First-principles data

orthorhombic TaRu in Pmma, no. 51
functional: r²SCAN
spectral reflectance R(λ) at 450 nm: 55 %
spectral reflectance R(λ) at 550 nm: 53 %
spectral reflectance R(λ) at 633 nm: 56 %
spectral reflectance R(λ) at 650 nm: 57 %

InGa2Sn4 in Cmmm
functional: r²SCAN
spectral reflectance R(λ) at 450 nm: 85 %
spectral reflectance R(λ) at 550 nm: 84 %
spectral reflectance R(λ) at 633 nm: 84 %
spectral reflectance R(λ) at 650 nm: 84 %

rhombohedral Hf5Al2C3 in R-3m, no. 166
functional: r²SCAN
spectral reflectance R(λ) at 450 nm: 43 %
spectral reflectance R(λ) at 550 nm: 43 %
spectral reflectance R(λ) at 633 nm: 50 %
spectral reflectance R(λ) at 650 nm: 50 %

monoclinic Sc4AsSe2S in P2/m, no. 10
functional: r²SCAN
spectral reflectance R(λ) at 450 nm: 23 %
spectral reflectance R(λ) at 550 nm: 18 %
spectral reflectance R(λ) at 633 nm: 27 %
spectral reflectance R(λ) at 650 nm: 30 %

monoclinic Y6NiS5 in C2/m, no. 12
functional: r²SCAN
spectral reflectance R(λ) at 450 nm: 25 %
spectral reflectance R(λ) at 550 nm: 36 %
spectral reflectance R(λ) at 633 nm: 44 %
spectral reflectance R(λ) at 650 nm: 45 %

BaCuTe2S4 in I-42m
functional: r²SCAN
spectral reflectance R(λ) at 450 nm: 30 %
spectral reflectance R(λ) at 550 nm: 31 %
spectral reflectance R(λ) at 633 nm: 42 %
spectral reflectance R(λ) at 650 nm: 44 %

trigonal Ti3CPN in P-3m1, no. 164
functional: r²SCAN
spectral reflectance R(λ) at 450 nm: 48 %
spectral reflectance R(λ) at 550 nm: 52 %
spectral reflectance R(λ) at 633 nm: 57 %
spectral reflectance R(λ) at 650 nm: 58 %

tetragonal ScCrRu2C in P4/mmm, no. 123
functional: r²SCAN
spectral reflectance R(λ) at 450 nm: 52 %
spectral reflectance R(λ) at 550 nm: 50 %
spectral reflectance R(λ) at 633 nm: 56 %
spectral reflectance R(λ) at 650 nm: 58 %